DFT results

[PW91] AgBa2F6Li (Fm-3m, cubic) (remark: doubtful: the cell and its end members may not have kept one structure): enthalpy of mixing ΔH_mix from the Pm-3m end members LiBaF3 and AgBaF3 = -20.45 meV per atom